Computed values

[transition-state theory on r2SCAN+rVV10] amorphous SiO2 with 4.1 OH/nm², C6H6 adsorbed, 1.45 nm² cell, gas at 10 Pa (remark: not checked against measurements; one patch of a glass that a learned potential made; the slab has a lower form): log10 of the equilibrium site occupancy (fraction of sites) by the intact molecule at 250 °C, neglecting reactions = -5.4
[transition-state theory on r2SCAN+rVV10] bare Ru(0001), TiCl4 adsorbed on a full inhibitor layer of acetylacetone (enol) (bound by Hacac → C5H7O2* + ½ H2; 2.5 per nm²), 1.57 nm² cell, gas at 10 Pa (remark: not checked against measurements; with estimated vibrations): log10 of the equilibrium site occupancy (fraction of sites) by the intact molecule at 250 °C, neglecting reactions = -5.3
[transition-state theory on rev-vdW-DF2//r2SCAN+rVV10] clean copper (110) surface, aniline adsorbed, 1.08 nm² cell, gas at 10 Pa (remark: this method missed its lab check on desorption): log10 of the equilibrium site occupancy (fraction of sites) by the intact molecule at 250 °C, neglecting reactions = -2.6
[transition-state theory on r2SCAN+rVV10] non-crystalline Si3N4 with 4.3 surface NH2 and 4.3 surface NH per square nanometer, tetraisopropoxohafnium adsorbed on a full inhibitor layer of acetic acid (bound by AcOH + NH2* → C2H3O2* + NH3; 4.3 per nm²), 1.16 nm² cell, gas at 10 Pa (remark: not checked against measurements; crowded by its periodic images; one patch of a glass that a learned potential made; the slab has a lower form; with estimated vibrations): log10 of the equilibrium site occupancy (fraction of sites) by the intact molecule at 250 °C, neglecting reactions = -9.0
[transition-state theory on optB88-vdW//r2SCAN+rVV10] clean molybdenum (110) surface, MoCl5 adsorbed on a full inhibitor layer of acetic acid (bound by AcOH → C2H3O* + O* + ½ H2; 3.9 per nm²), 1.54 nm² cell, gas at 10 Pa (remark: not checked against measurements; with estimated vibrations): log10 of the equilibrium site occupancy (fraction of sites) by the intact molecule at 400 °C, neglecting reactions = -0.3
[transition-state theory on r2SCAN+rVV10] clean TiN(100), tetrakis(dimethylamido)hafnium adsorbed, 1.16 nm² cell, gas at 10 Pa (remark: not checked against measurements): log10 of the equilibrium site occupancy (fraction of sites) by the intact molecule at 250 °C, neglecting reactions = 0.0
[transition-state theory on r2SCAN+rVV10] amorphous Al2O3 with 7.2 OH/nm², MoO2Br2 adsorbed on a full inhibitor layer of acetylacetone (enol) (bound by Hacac + OH* → C5H7O2* + H2O; 3.6 per nm²), less one molecule per cell,, 1.11 nm² cell, gas at 10 Pa (remark: not checked against measurements; one patch of a glass that a learned potential made; the slab has a lower form; with estimated vibrations): log10 of the equilibrium site occupancy (fraction of sites) by the intact molecule at 400 °C, neglecting reactions = -5.9
[transition-state theory on rev-vdW-DF2//r2SCAN+rVV10] clean tungsten (110) surface, tetrakis(tert-butoxo)hafnium adsorbed, 1.48 nm² cell, gas at 10 Pa (remark: this method missed its lab check on desorption): log10 of the equilibrium site occupancy (fraction of sites) by the intact molecule at 250 °C, neglecting reactions = 0.0
[transition-state theory on r2SCAN+rVV10] amorphous HfO2 with 6.7 OH/nm², tricarbonyl(trimethylenemethane)ruthenium adsorbed on a full inhibitor layer of acetylacetone (enol) (bound by Hacac + OH* → C5H7O2* + H2O; 3.3 per nm²), 1.19 nm² cell, gas at 10 Pa (remark: not checked against measurements; one patch of a glass that a learned potential made; with estimated vibrations): log10 of the equilibrium site occupancy (fraction of sites) by the intact molecule at 250 °C, neglecting reactions = -9.2
[transition-state theory on optB88-vdW//r2SCAN+rVV10] hydroxylated monoclinic ZrO2(-111), with 4.5 bridging OH per nm², bis(cyclopentadienyl)dimethylhafnium adsorbed, 1.33 nm² cell, gas at 10 Pa (remark: not checked against measurements; includes a rearrangement of the surface): log10 of the equilibrium site occupancy (fraction of sites) by the intact molecule at 250 °C, neglecting reactions = -4.2
[transition-state theory on rev-vdW-DF2//r2SCAN+rVV10] OH-covered wurtzite CoO(0001) (5.7 bridging OH/nm²) as a model for the native oxide on Co, aniline adsorbed, 1.40 nm² cell, gas at 10 Pa (remark: not checked against measurements; includes a rearrangement of the surface; this method nearly closes the oxide's gap): log10 of the equilibrium site occupancy (fraction of sites) by the intact molecule at 250 °C, neglecting reactions = -0.9
[transition-state theory on rev-vdW-DF2//r2SCAN+rVV10] amorphous Ta2O5 with 4.7 OH/nm², H2O adsorbed on a full inhibitor layer of aniline (bound by aniline + OH* → C6H6N* + H2O; 3.9 per nm²), 1.27 nm² cell, gas at 10 Pa (remark: r2SCAN+rVV10 missed its lab check on layers' densities and losses; one patch of a glass that a learned potential made; the slab has a lower form): log10 of the equilibrium site occupancy (fraction of sites) by the intact molecule at 250 °C, neglecting reactions = -4.8